Crystal & Space group & System & Theory & Result \\
\hline
Ca2Ge4AsP3 & Pm & - & r²SCAN+rVV10+SOC & calculated E_g 0.0 eV \\
Rb2ZrClI3Br2 & Cm & +2% uniaxial strain along [001] & r²SCAN & wavenumber of the lowest-lying optical phonon at the Brillouin zone centre (negative if imaginary) 16.75 1/cm; mean electronic dielectric constant ε_∞ 3.423; n_∞ (orientational average) 1.850 \\
ordered Cd0.625Hg0.375S & P3m1 & -1% biaxial strain parallel to (0001) & Stillinger-Weber (force field) & atomic volume 25 Å³/atom \\
Fr2Ga2As2O & C2/m & - & GGA-PBEsol & atomic volume 27 Å³/atom \\